Simulation summary

trigonal La₂O₃(011̄1)/trigonal SrZn₂P₂(0001) interface, fit 2
functional: r2SCAN+rVV10
separation work: 1.10 J/m²
d_min (film–substrate): 2.02 angstrom
interface dipole: -2.31 eV